Computed values

Task: estimate the RPBE//r2SCAN+rVV10 result for the etch step (*O)SiF3 + H2O(g) → *OH + SiF3(OH)(g) (H2O breaking the last Si-O back bond; once the site has reacted with 3 HF) on bare siloxane-reconstructed α-quartz SiO2(0001) (cell area 1.44 nm²) (remark: r2SCAN+rVV10 missed its lab check on barriers).
Answer: ΔE‡ relative to the adsorbed reactants 1.37 eV, barrier height relative to the separated reactants 1.14 eV and E_a,rev (from adsorbed products) 1.43 eV

Q: What does rev-vdW-DF2 give for Si(CH3)3(OCH(CH2N(CH3)2)(CH3)) adsorbed on Cu(111) (remark: this method missed its lab check on binding energies)?
A: The adsorption free energy in the harmonic approximation at 200 °C and 10 Pa is 0.52 eV, the adsorption free energy in the harmonic approximation at 300 °C and 10 Pa is 0.81 eV and the adsorption free energy in the harmonic approximation at 400 °C and 10 Pa is 1.10 eV.

Q: What does PBEsol on HSE06 geometries give for an O vacancy with added 2 H (charge +2; 0.4 Å into the amorphous Al2O3 from the interface; nearest its centre are H at 0.7 Å, H at 1.4 Å and O at 1.8 Å) in a stack of Al2O3 on SiO2 (both amorphous) (remark: atoms' shifts narrowly missed their lab check; one small model of the interface; includes a wider rearrangement of the stack)?
A: The initial-state contribution to the defect-induced O 1s binding-energy shift of an atom 1.8 Å from the defect's center is 2.29 eV, the initial-state contribution to the defect-induced Si 2p binding-energy shift of an atom 2.1 Å from the defect's center is 1.19 eV, the initial-state contribution to the defect-induced Si 2p binding-energy shift of an atom 2.5 Å from the defect's center is 1.43 eV, the initial-state ΔBE(O 1s) due to the defect (single atom, lower ΔBE of 2 site types 2.6 Å from defect center) is 1.23 eV, the defect-induced O 1s core-level binding energy shift (initial-state approximation, single atom at 2.6 Å from the defect centre, higher-valued of 2 groups there) is 1.38 eV and the initial-state contribution to the defect-induced O 1s binding-energy shift of an atom 2.7 Å from the defect's center is 1.02 eV.

Task: estimate the hybrid DFT (HSE06) result for nitrogen on the oxygen site (NO) in HZO [Pc, No. 7] (O position, neighbour shell 2 Hf + 1 Zr averaging 2.11 Å, spin moment 1 μB at q = +2, 0 μB at q = +1, metastable at q = +2) (remark: the host also self-traps holes; such barriers missed their lab check, and real ones can be far lower).
Answer: Marcus activation energy for hole capture by the defect in charge state +1 0.01 eV

Q: What does PBEsol on HSE06 geometries give for gold on the gallium site (AuGa) in gallium nitride (charge +1, spin 3/2, about C3v symmetry, nucleus: Au with 4 N at 2.12 Å, part of the defect and with the most spin) (remark: transition-metal guests' couplings missed their lab check; the orbital term is left out, and may be large)?
A: The isotropic HFCC of gold-197 is -63.3 MHz and the ¹⁹⁷Au hyperfine anisotropy parameter (A_∥ − a_iso)/2 is 0.49 MHz.

Task: estimate the DFT (PBEsol) result for randomly distributed Ta_Ir substitutional defects in iridium [Fm-3m, No. 225] (concentration of 12.0 per 100 host sites).
Answer: crystallographic density D_x 22.0 g/cm^3 and ΔV/V_0 vs. the defect-free crystal with equal site count (uncertainty ≥ 0.5 percentage points) 2.3 %

Task: estimate the r2SCAN+rVV10//rev-vdW-DF2 result for SiH4* → SiH3* + H* over Si-terminated NiSi2(111) in the presence of 1.7 PF3 per nm² (supercell area of 1.15 nm²) (remark: the same calculation in rev-vdW-DF2 missed its lab check on clean surfaces' barriers; an adsorbed state may be short-lived).
Answer: reverse E_a relative to isolated adsorbed products 1.69 eV

Q: What does PBEsol on HSE06 geometries give for bromine on the oxygen site (BrO) in baddeleyite-type hafnium oxide (charge 0, spin 1/2, on the O site with 3 Hf at a mean 2.08 Å, about C1 symmetry, nucleus: Br with 3 Hf at 2.49 to 2.68 Å and 4 O at 2.60 to 2.84 Å, part of the defect, 2.49 Å from the atom with the most spin)?
A: The quadrupole coupling constant C_Q of ⁷⁹Br is -86.5 MHz and the site spin magnetisation (Voronoi-cell integration) is 0.014 electrons.